Calculated properties

| Formula | Symmetry | Case | Functional | Remark | Excess energy of the relaxed damaged cell over the undamaged cell [eV] |
|---|---|---|---|---|---|
| AlSb | F$\bar{4}$3m, cubic | Sb recoil, PKA coordinated by 4 Al, 144-atom supercell, 0 K, recoil direction [-0.2 -1 -0.57], 29° from the direction to a bonded neighbor, impact parameter 1.3 Å with the Al atom 2.3 Å ahead, single trajectory, PKA energy 17.2 eV | r²SCAN | not checked against measurements | 4.64 |
| BN | - | recoiling N atom, hexagonal BN structure, bonded to 3 B, 192-atom cell at 0 K, at r2SCAN+rVV10's lattice, kicked along [1 -0.27 -0.73 -0.74], 64° from pointing at a bonded neighbour, on a line that passes 0.7 Å from the B atom 4.0 Å ahead, one trajectory after a recoil of 29.7 eV | RPBE on r2SCAN geometries | not checked against measurements | 8.89 |